Computed values

With r²SCAN, we obtain for La3ScAg4 [P4/mmm, No. 123] a stiffness matrix element C11 of 68.9 GPa, a stiffness matrix element C12 of 49.8 GPa, a stiffness matrix element C13 of 54.6 GPa, a stiffness matrix element C33 of 90.5 GPa, a stiffness matrix element C44 of 23.4 GPa and a stiffness matrix element C66 of 31.6 GPa.
Calculations on Sr2CuAuP2 [P-6m2, No. 187] with r²SCAN yield a volume-normalized absorption cross section of a small nanosphere in water (400–700 nm) of 10 μm²/μm³ and a volume-normalized absorption cross section of a small nanosphere in water (700–1350 nm) of 1.4 μm²/μm³.